formula	system	method	remark	result
methylated amorphous SiO2 (a model of SiOCH), with 2.8 Si-CH3 and 1.4 OH per nm²	reaction O-H* + RuCpEt(CO)2 → O-Ru(C5H5)(CO)2* + C2H6 (RuCpEt(CO)2 = dicarbonyl(cyclopentadienyl)(ethyl)ruthenium), 1.45 nm² cell, gas at 10 Pa	transition-state theory on r²SCAN+rVV10	this method missed its lab check on sticking probabilities; a lower path may exist; one patch of a glass that a learned potential made; the slab may have a lower form; with estimated vibrations	log10(net TOF / s⁻¹) at 150 °C, without competing reactions -11.3; log10(net TOF / s⁻¹) at 250 °C, without competing reactions -9.4; log10(net TOF / s⁻¹) at 350 °C, without competing reactions -8.1; log10(net TOF / s⁻¹) at 450 °C, without competing reactions -7.1
a-Al2O3 (7.2 OH/nm²)	reaction O-H* + HfCl4 → O-HfCl3* + HCl at a full inhibitor layer of (dimethylamino)trimethylsilane (bound by SiMe3(NMe2) + H* → SiC3H9* + C2H7N; 2.7 per nm²), 1.11 nm² surface unit cell, gas-phase pressure of 10 Pa	transition-state theory on rev-vdW-DF2//r²SCAN+rVV10	not checked against measurements; one patch of a glass that a learned potential made; the slab has a lower form; with estimated vibrations	log10(net TOF / s⁻¹) at 150 °C, without competing reactions -3.3; log10(net TOF / s⁻¹) at 250 °C, without competing reactions -3.0; log10(net TOF / s⁻¹) at 350 °C, without competing reactions -2.8
amorphous Si3N4 surface with 4.3 NH2 nm⁻² and 4.3 NH nm⁻²	reaction N-H* + PH2(tBu) → N-PH(tBu)* + H2 (PH2(tBu) = (tert-butyl)phosphine), 1.16 nm² surface unit cell, gas-phase pressure of 10 Pa	transition-state theory on rev-vdW-DF2//r²SCAN+rVV10	this method missed its lab check on sticking probabilities; its edge-sharing tetrahedra may be unusually reactive; one patch of a glass that a learned potential made; the slab has a lower form; with estimated vibrations	log10(net TOF / s⁻¹) at 150 °C, without competing reactions -21.1; log10(net TOF / s⁻¹) at 250 °C, without competing reactions -17.3; log10(net TOF / s⁻¹) at 350 °C, without competing reactions -14.7; log10(net TOF / s⁻¹) at 450 °C, without competing reactions -12.8
pristine Mo(110)	reaction [C4H9S]* + Mo(MeCp)(CO)2(NO) → [C4H9S]Mo(MeCp)(CO)(NO)* + CO (Mo(MeCp)(CO)2(NO) = dicarbonyl(methylcyclopentadienyl)(nitrosyl)molybdenum) at a full inhibitor layer of butanethiol (bound by BuSH → C4H9S* + ½ H2; 5.9 per nm²), 1.54 nm² surface unit cell, gas-phase pressure of 10 Pa	transition-state theory on r²SCAN+rVV10	not checked against measurements; from a constrained structure, not a true saddle; the final products' energy is unknown; with estimated vibrations	log10(net TOF / s⁻¹) at 150 °C, without competing reactions -62.1; log10(net TOF / s⁻¹) at 250 °C, without competing reactions -51.0; log10(net TOF / s⁻¹) at 350 °C, without competing reactions -43.5
amorphous HfO2 with 6.7 OH per nm²	reaction O-H* + Ru(tmm)(CO)3 → O-Ru(CO)3(tmm·H)* (Ru(tmm)(CO)3 = tricarbonyl(trimethylenemethane)ruthenium) at a full inhibitor layer of bis(dimethylamino)dimethylsilane (bound by SiMe2(NMe2)2 + H* → SiC4H12N* + C2H7N; 1.7 per nm²), less one molecule per cell,, 1.19 nm² cell, gas at 10 Pa	transition-state theory on ωB97M-V//r²SCAN+rVV10	not checked against measurements; one patch of a glass that a learned potential made; the product can fall back, so it assumes a further step that takes 1 s; with estimated vibrations	log10(net TOF / s⁻¹) at 150 °C, without competing reactions -9.8; log10(net TOF / s⁻¹) at 250 °C, without competing reactions -10.0; log10(net TOF / s⁻¹) at 350 °C, without competing reactions -10.7
pristine Ru(0001)	reaction Hf(NMe2)4 → C8H23HfN4* + H* (by C-H scission; Hf(NMe2)4 = tetrakis(dimethylamido)hafnium) at a full inhibitor layer of benzenethiol (bound by PhSH → C6H5* + S* + ½ H2; 1.9 per nm²), 1.57 nm² surface unit cell, gas-phase pressure of 10 Pa	transition-state theory on rev-vdW-DF2//r²SCAN+rVV10	not checked against measurements; assumes that the H is carried off; the inhibitors move aside, over an unknown barrier; with estimated vibrations	log10(net TOF / s⁻¹) at 150 °C, without competing reactions -12.1; log10(net TOF / s⁻¹) at 250 °C, without competing reactions -11.1; log10(net TOF / s⁻¹) at 350 °C, without competing reactions -10.3
pristine Cu(111)	reaction SiH2I2 → SiHI2* + H* at a full inhibitor layer of aniline (bound by aniline → C6H6N* + ½ H2; 5.4 per nm²), less one molecule per cell,, 1.48 nm² surface unit cell, gas-phase pressure of 10 Pa	transition-state theory on optB88-vdW//r²SCAN+rVV10	not checked against measurements; assumes that the H is carried off; from a constrained structure, not a true saddle; the top may be a constrained point on the way into the layer; with estimated vibrations	log10(net TOF / s⁻¹) at 250 °C, without competing reactions -4.0; log10(net TOF / s⁻¹) at 400 °C, without competing reactions -3.4; log10(net TOF / s⁻¹) at 550 °C, without competing reactions -2.9
bare W(110)	reaction Hf(NEtMe)4 → C12H31HfN4* + H* (by C-H scission; Hf(NEtMe)4 = tetrakis(ethylmethylamido)hafnium), 1.13 nm² cell, gas at 10 Pa	transition-state theory on rev-vdW-DF2//r²SCAN+rVV10	this method missed its lab check on sticking probabilities; crowded by its periodic images	log10(net TOF / s⁻¹) at 150 °C, without competing reactions 4.1; log10(net TOF / s⁻¹) at 250 °C, without competing reactions 4.1; log10(net TOF / s⁻¹) at 350 °C, without competing reactions 4.0; log10(net TOF / s⁻¹) at 450 °C, without competing reactions 4.0